Computed values

| formula | system | functional | remark | thermochemical threshold energy at 0 K [eV] |
|---|---|---|---|---|
| process PH(NH2)(g) + e⁻ → P(NH2)(g) + H⁺(g) + 2e⁻ | - | PBE0-D3(BJ)//ωB97X-D3(BJ) | not checked against measurements; a structure keeps a stray imaginary mode; a ground state's spin is unsure | 16.79 |
| dissociation of gas-phase CHF2CF2CH2F on electron capture into neutral H and a loose fragment complex of overall formula CHF2CF2CHF⁻ | parent molecule: 1,1,2,2,3-pentafluoropropane | B2GP-PLYP-D3(BJ)//ωB97X-D3(BJ) | not checked against measurements | 1.63 |
| the gas-phase dissociative electron attachment e⁻ + AlMe2(NEt2) → AlMe(NEt2) + CH3⁻ | - | PBE0-D3(BJ)//ωB97X-D3(BJ) | not checked against measurements | 3.50 |
| the gas-phase ion-pair formation e⁻ + SiF3(dmp) → SiF3⁻ + dmp⁺ (rearranged) + e⁻ | dmp: 3-dimethylaminopropyl | B2GP-PLYP-D3(BJ)//ωB97X-D3(BJ) | not checked against measurements | 6.91 |